We ran DFT-r2SCAN on a neutral missing Pt atom in LuPt5Si in P4/mmm (Pt-rich) and found that its formation energy is 1.3 eV.
We ran DFT-r2SCAN on a neutral Ni vacancy in W3Ni4Pt2 in C2/m (Ni-rich) and found that its formation energy is 2.0 eV.
We ran DFT-r2SCAN on a neutral K vacancy in CsKSi2 in P23 (K-rich) and found that its formation energy is 1.3 eV.
When a neutral O vacancy in BiCo3C9O9 in P63mc (O-rich) is calculated with r²SCAN+rVV10, the formation energy is 4.6 eV.
When a neutral missing N atom in TmHfN2 in P6_3/mmc (N-rich) is calculated with DFT-r2SCAN, the formation energy is 4.0 eV.
When a neutral missing N atom in cubic antiperovskite Ni3ZnN (N-rich) is calculated with DFT-r2SCAN, the formation energy is 0.5 eV.
We ran DFT-r2SCAN on a neutral missing Cu atom in Na2BaCuGaSi3 in Pmn2_1 (Cu-rich) and found that its formation energy is 0.8 eV.
When a neutral missing Se atom in Sc2Se3 in R-3c (Se-rich) is calculated with r²SCAN+rVV10, the formation energy is 4.4 eV.
We ran DFT-r2SCAN on a neutral missing O atom in Cu2W4O11Te2 in Ccce (O-rich) and found that its formation energy is 4.3 eV.
We ran DFT-r2SCAN on a neutral missing Si atom in K2BeSiH6 in P3m1 (Si-rich) and found that its formation energy is 1.3 eV.
When a neutral missing Pt atom in Ni3Pt2 in P-1 (Pt-rich) is calculated with DFT-r2SCAN, the formation energy is 1.4 eV.
We ran DFT-r2SCAN on a neutral missing C atom in Nb10C7 in C2/m (C-rich) and found that its formation energy is 1.5 eV.
We ran r²SCAN+rVV10 on a neutral Ag vacancy in Ag3NbTe4 in P-43m (Ag-rich) and found that its formation energy is 0.8 eV.
We ran DFT-r2SCAN on a neutral N vacancy in Gd3Ni2B2N3 in I4/mmm (N-rich) and found that its formation energy is 3.5 eV.
When a neutral missing Bi atom in SrPb2Bi in Cmcm (Bi-rich) is calculated with r²SCAN+rVV10, the formation energy is 0.7 eV.
We ran DFT-r2SCAN on a neutral missing Cu atom in CaY3CuAu3GaSi3 in P6_3/mmc (Cu-rich) and found that its formation energy is 1.8 eV.
When a neutral missing Te atom in BaInAsTe in P2_1/c (Te-rich) is calculated with r²SCAN+rVV10, the formation energy is 1.6 eV.
We ran r²SCAN+rVV10 on a neutral missing Te atom in NaBiTeS in P2_1/m (Te-rich) and found that its formation energy is 1.8 eV.
We ran DFT-r2SCAN on a neutral missing O atom in RbTh2(AsO4)3 in C2/c (O-rich) and found that its formation energy is 2.4 eV.
When a neutral missing O atom in AgPaO3 in R-3c (O-rich) is calculated with DFT-r2SCAN, the formation energy is 4.5 eV.
We ran DFT-r2SCAN on a neutral missing O atom in RbBa3Ir6O19 in P2_1 (O-rich) and found that its formation energy is 0.3 eV.
We ran r²SCAN+rVV10 on a neutral missing Te atom in Bi2Mg10Te7 in Imm2 (Te-rich) and found that its formation energy is 3.9 eV.
When a neutral missing Cu atom in PdCuAl2 in Fm-3m (Cu-rich) is calculated with DFT-r2SCAN, the formation energy is 0.2 eV.
We ran DFT-r2SCAN on a neutral O vacancy in Pb3Ru3O10 in P23 (O-rich) and found that its formation energy is 1.6 eV.